First-principles data

Q: What does DFT (PBEsol) give for Ru2CoNi2Al3 in R3m?
A: The density of states within about 0.4 eV of the Fermi level is 0.764 states/eV per atom, the spin polarisation near the Fermi level is -36.84 % and the largest spin moment on one atom is 1.682 μB.